Relaxed structures from a DFT study of Al(CH3)2F adsorbed on Pt(111)

They can include metastable forms and reference structures, such as a clean host or a free molecule. Learned potentials proposed many of the starting structures, and made any amorphous part.

A slab (AlC2FH6Pt76), relaxed in rev-vdW-DF2 with the first 38 atoms held:
86
Lattice="12.1874 0 0 -6.0937 10.5546 0 0 0 25" pbc="T T F"
Pt 0 0 6
Pt 4.811 0.555 6
Pt 9.622 1.111 6
Pt 2.245 1.667 6
Pt 7.056 2.222 6
Pt -0.321 2.777 6
Pt 4.49 3.333 6
Pt 9.301 3.889 6
Pt 1.924 4.444 6
Pt 6.735 5 6
Pt -0.641 5.555 6
Pt 4.169 6.111 6
Pt -3.207 6.666 6
Pt 1.604 7.222 6
Pt 6.414 7.777 6
Pt -0.962 8.333 6
Pt 3.849 8.888 6
Pt -3.528 9.444 6
Pt 1.283 9.999 6
Pt 3.207 0.37 8.283
Pt 8.018 0.926 8.283
Pt 0.641 1.481 8.283
Pt 5.452 2.037 8.283
Pt 10.263 2.592 8.283
Pt 2.886 3.148 8.283
Pt 7.697 3.703 8.283
Pt 0.321 4.259 8.283
Pt 5.132 4.814 8.283
Pt -2.245 5.37 8.283
Pt 2.566 5.925 8.283
Pt 7.377 6.481 8.283
Pt 0 7.036 8.283
Pt 4.811 7.592 8.283
Pt -2.566 8.147 8.283
Pt 2.245 8.703 8.283
Pt -5.132 9.258 8.283
Pt -0.321 9.814 8.283
Pt 4.49 10.369 8.283
Pt 1.597 0.182 10.53
Pt 6.434 0.734 10.534
Pt 3.857 1.846 10.529
Pt 1.291 2.96 10.527
Pt 6.113 3.503 10.535
Pt -1.277 4.068 10.532
Pt 3.541 4.63 10.524
Pt 8.344 5.176 10.524
Pt 0.982 5.749 10.537
Pt 5.778 6.295 10.53
Pt -1.594 6.848 10.53
Pt -4.167 7.964 10.524
Pt 0.664 8.517 10.533
Pt -1.914 9.626 10.537
Pt 11.207 1.287 10.587
Pt 8.682 2.365 10.587
Pt 3.224 7.446 10.586
Pt 5.433 9.077 10.588
Pt 2.928 10.186 10.685
Pt 0.06 0.009 12.829
Pt 4.798 0.574 12.832
Pt 2.273 1.672 12.83
Pt 7.054 2.235 12.841
Pt -0.257 2.806 12.803
Pt 4.505 3.325 12.827
Pt 9.303 3.934 12.807
Pt 1.955 4.45 12.825
Pt 6.751 4.996 12.825
Pt -0.626 5.56 12.824
Pt 4.186 6.068 12.806
Pt -3.184 6.674 12.821
Pt 1.607 7.209 12.838
Pt 6.48 7.763 12.805
Pt -0.968 8.318 12.828
Pt -3.502 9.445 12.829
Pt 1.186 9.986 12.831
Pt 9.688 1.205 13.136
Pt 3.938 8.813 13.139
Al 2.569 10.148 14.737
C 10.006 1.721 15.172
H 10.667 2.6 15.159
H 5.206 7.692 15.169
C 4.359 8.393 15.179
H 10.538 0.941 15.74
H 9.073 2.007 15.678
H 3.517 7.898 15.683
H 4.694 9.277 15.746
F 2.18 10.107 16.348

A slab (AlC2FH6Pt76), relaxed in rev-vdW-DF2 with the first 38 atoms held:
86
Lattice="12.1874 0 0 -6.0937 10.5546 0 0 0 25" pbc="T T F"
Pt 0 0 6
Pt 4.811 0.555 6
Pt 9.622 1.111 6
Pt 2.245 1.667 6
Pt 7.056 2.222 6
Pt -0.321 2.777 6
Pt 4.49 3.333 6
Pt 9.301 3.889 6
Pt 1.924 4.444 6
Pt 6.735 5 6
Pt -0.641 5.555 6
Pt 4.169 6.111 6
Pt -3.207 6.666 6
Pt 1.604 7.222 6
Pt 6.414 7.777 6
Pt -0.962 8.333 6
Pt 3.849 8.888 6
Pt -3.528 9.444 6
Pt 1.283 9.999 6
Pt 3.207 0.37 8.283
Pt 8.018 0.926 8.283
Pt 0.641 1.481 8.283
Pt 5.452 2.037 8.283
Pt 10.263 2.592 8.283
Pt 2.886 3.148 8.283
Pt 7.697 3.703 8.283
Pt 0.321 4.259 8.283
Pt 5.132 4.814 8.283
Pt -2.245 5.37 8.283
Pt 2.566 5.925 8.283
Pt 7.377 6.481 8.283
Pt 0 7.036 8.283
Pt 4.811 7.592 8.283
Pt -2.566 8.147 8.283
Pt 2.245 8.703 8.283
Pt -5.132 9.258 8.283
Pt -0.321 9.814 8.283
Pt 4.49 10.369 8.283
Pt 6.417 0.723 10.524
Pt 11.236 1.277 10.518
Pt 3.846 1.836 10.536
Pt 8.668 2.395 10.529
Pt 1.291 2.939 10.535
Pt 6.1 3.512 10.528
Pt -1.274 4.062 10.532
Pt 3.541 4.622 10.528
Pt 8.35 5.188 10.531
Pt 0.97 5.731 10.533
Pt -1.61 6.844 10.531
Pt 3.225 7.403 10.535
Pt 0.644 8.51 10.526
Pt 2.906 10.166 10.537
Pt 1.621 0.147 10.604
Pt 5.807 6.319 10.575
Pt 5.486 9.045 10.606
Pt -1.954 9.607 10.579
Pt -4.18 7.979 10.679
Pt -0.042 0.071 12.841
Pt 4.862 0.559 12.805
Pt 9.623 1.111 12.825
Pt 2.268 1.672 12.84
Pt 7.083 2.193 12.821
Pt -0.31 2.786 12.826
Pt 4.505 3.311 12.826
Pt 9.321 3.864 12.829
Pt 1.933 4.43 12.822
Pt 6.762 4.931 12.803
Pt -0.615 5.534 12.828
Pt 4.161 6.069 12.802
Pt -3.163 6.615 12.837
Pt 1.633 7.202 12.822
Pt -0.896 8.292 12.806
Pt 3.85 8.875 12.843
Pt 1.308 9.984 12.828
Pt -3.406 9.427 13.144
Pt 6.401 7.656 13.152
Al -5.315 9.512 14.751
H 6.001 6.011 15.175
C 6.224 7.087 15.19
H -1.732 9.297 15.173
C -2.823 9.437 15.186
H 5.394 7.596 15.7
H -3.036 10.395 15.681
H 7.164 7.206 15.753
H -3.237 8.595 15.766
F -5.558 9.829 16.36

A slab (AlC2FH6Pt76), relaxed in rev-vdW-DF2 with the first 38 atoms held:
86
Lattice="12.1874 0 0 -6.0937 10.5546 0 0 0 25" pbc="T T F"
Pt 0 0 6
Pt 4.811 0.555 6
Pt 9.622 1.111 6
Pt 2.245 1.667 6
Pt 7.056 2.222 6
Pt -0.321 2.777 6
Pt 4.49 3.333 6
Pt 9.301 3.889 6
Pt 1.924 4.444 6
Pt 6.735 5 6
Pt -0.641 5.555 6
Pt 4.169 6.111 6
Pt -3.207 6.666 6
Pt 1.604 7.222 6
Pt 6.414 7.777 6
Pt -0.962 8.333 6
Pt 3.849 8.888 6
Pt -3.528 9.444 6
Pt 1.283 9.999 6
Pt 3.207 0.37 8.283
Pt 8.018 0.926 8.283
Pt 0.641 1.481 8.283
Pt 5.452 2.037 8.283
Pt 10.263 2.592 8.283
Pt 2.886 3.148 8.283
Pt 7.697 3.703 8.283
Pt 0.321 4.259 8.283
Pt 5.132 4.814 8.283
Pt -2.245 5.37 8.283
Pt 2.566 5.925 8.283
Pt 7.377 6.481 8.283
Pt 0 7.036 8.283
Pt 4.811 7.592 8.283
Pt -2.566 8.147 8.283
Pt 2.245 8.703 8.283
Pt -5.132 9.258 8.283
Pt -0.321 9.814 8.283
Pt 4.49 10.369 8.283
Pt 1.613 0.188 10.538
Pt 6.421 0.735 10.54
Pt 11.233 1.297 10.538
Pt 3.858 1.864 10.541
Pt 8.664 2.405 10.538
Pt 1.3 2.97 10.537
Pt 6.095 3.517 10.543
Pt -1.275 4.073 10.54
Pt 8.338 5.184 10.535
Pt 0.976 5.737 10.545
Pt -1.595 6.847 10.537
Pt -4.166 7.957 10.532
Pt 0.659 8.506 10.539
Pt 5.455 9.071 10.536
Pt -1.915 9.626 10.535
Pt 2.894 10.175 10.534
Pt 3.55 4.66 10.612
Pt 5.757 6.289 10.579
Pt 3.23 7.382 10.593
Pt 0.014 0.008 12.83
Pt 4.828 0.553 12.829
Pt 9.636 1.124 12.83
Pt 2.253 1.663 12.829
Pt 7.076 2.224 12.832
Pt -0.31 2.781 12.83
Pt 4.522 3.318 12.849
Pt 9.324 3.893 12.83
Pt 6.772 4.999 12.827
Pt -0.63 5.568 12.831
Pt -3.185 6.671 12.832
Pt 1.607 7.238 12.842
Pt 6.453 7.797 12.805
Pt -0.949 8.342 12.832
Pt 3.852 8.916 12.825
Pt -3.502 9.45 12.828
Pt 1.298 10.007 12.834
Pt 1.914 4.429 12.861
Pt 4.212 6.138 13.155
Al 2.863 4.739 15.08
H 5.592 7.235 15.145
C 4.697 6.593 15.153
H 3.879 7.155 15.624
F 3.885 3.553 15.709
H 4.971 5.689 15.724
H 1.334 6.605 15.973
C 1.663 5.624 16.349
H 0.764 5.005 16.495
H 2.154 5.757 17.326
